First-principles data

At the transition-state theory on optB88-vdW//r2SCAN+rVV10 (no better than guessing on published processes) level, the initial uptake of MoO2Cl2 after the inhibitor bis(dimethylamino)dimethylsilane (100 Pa; a full layer wherever it stays) on bare Mo(110) versus methylated amorphous SiO2 (a model of SiOCH), with 2.8 Si-CH3 and 1.4 OH per nm² (precursor at 10 Pa) (remark: r2SCAN+rVV10 missed its lab check on sticking probabilities; first steps on ideal surfaces, not a film's selectivity; one patch of a glass that a learned potential made; the slab may have a lower form; this approach missed its lab check on selectivity; uptake on Mo(110) is rough) shows a log10 of the uptake rate on Mo(110) over that on SiOCH (250 °C) of 8.6, a log10 of the uptake rate on Mo(110) over that on SiOCH (400 °C) of 7.6 and a log10 of the uptake rate on Mo(110) over that on SiOCH (550 °C) of 6.9.